perovskite-phase SrZrO3 with Ba occupying 6 of the Sr sites in 8 formula units, one quasi-random atomic arrangement, vanishing stress tensor, symmetry P21/m, pseudo-cubic axes a, b, c from shortest to longest | PBEsol on r2SCAN+rVV10 geometries (remark: not checked against measurements; its symmetry isn't settled) | mean Z*aa(Zr) 6.05 e | average Born effective charge of Zr along the b axis 6.06 e | average Born effective charge of Zr along the c axis 6.09 e | mean Z*aa(O) -2.90 e | average Born effective charge of O along the b axis -2.90 e | average Born effective charge of O along the c axis -2.95 e
a (110) superlattice of perovskite SrTiO3 and CaZrO3, 1 and 1 cation planes in turn, stress-free, space group Ccc2, pseudocubic axes a ≤ b | PBEsol on r2SCAN+rVV10 geometries (remark: not checked against measurements) | mean Z*aa(Zr) 6.18 e | average Born effective charge of Zr along the b axis 6.18 e | average Born effective charge of Zr along the c axis 5.79 e | mean Z*aa(Ti) 5.87 e | average Born effective charge of Ti along the b axis 5.87 e | average Born effective charge of Ti along the c axis 4.78 e